Calculated properties

formula  case  theory  remark  result
the aqueous oxidation of the In-As bond of InCl2(H2O)-AsH2 (a cluster model of InAs) by Br2  3 further explicit waters, etchant at 1 mol/L, one-step oxidation  LC-ωPBE-D3(BJ)/SMD//B3LYP-D4  this method missed its lab check; no saddle was found, so a constrained structure stands in for it; in ωB97M-V/SMD it lies below a neighboring minimum, so is no barrier from that side; includes the metal's uptake of water; the metal may hold too few waters  Gibbs free energy of the transition state (In–Br and As–Br formation, In–As and Br–Br cleavage) relative to the separated reactants at 25 °C 10.2 kJ mol⁻¹
first transition state in the aqueous cleavage of the Si-H bond of Si(SiH3)3-H (a cluster model of silicon) by water  3 further explicit waters, in pure water, associative path; at this point: Si-O forms and 2 H transfers  B3LYP-D4/C-PCM  -  Si–H(leaving group) distance 1.495 Å; magnitude of the imaginary vibrational frequency 323 cm⁻¹; Si···O distance for the bond being formed 1.920 Å; attack angle relative to the bond to the leaving group 85 °